Simulation summary

When Er4Pt3 (space group R-3m) is calculated with r2SCAN (remark: 4f levels left out), the calculated band gap is 0.00 eV.
We ran r²SCAN+rVV10 on lithium hexafluorostannate (space group P-31m, No. 162) and found that its formation energy is -3.04 eV/atom.